At the DFT-PBEsol level, Ag1 Au2 Co1 (space group No. 12) (+0.8% uniaxial deformation along [100]) shows a calculated Eg of 0.0 eV.

At the DFT-PBE level, PbGe2SnTe5 (space group P3m1) shows a calculated Eg of 0.0 eV.

At the DFT-PBE level, In1 N4 Y3 (space group No. 166) (-2.4% isotropic strain within the (0001) plane) shows a calculated Eg of 0.8 eV.

At the HSE06@PBE level, Se1 Te1 W1 (space group No. 186) shows a calculated Eg of 1.2 eV.

According to DFT-HSE06, ordered Zr0.5Ti0.5I4 (space group No. 5) (-1% isotropic strain within the (100) plane) has a calculated Eg of 1.9 eV.

At the HSE06@PBE level, B5AlSb6 (space group Cm) shows a calculated Eg of 0.7 eV.

At the DFT-r2SCAN level, Cs1 Lu1 O6 Sn2 (space group No. 38) (P = 1.5 GPa) shows a calculated Eg of 1.8 eV.

According to DFT-PBEsol, ordered Mg0.5Zn0.5Se0.25Te0.75 (space group No. 42) (-1.5% uniaxial deformation along [100]) has a calculated Eg of 1.4 eV.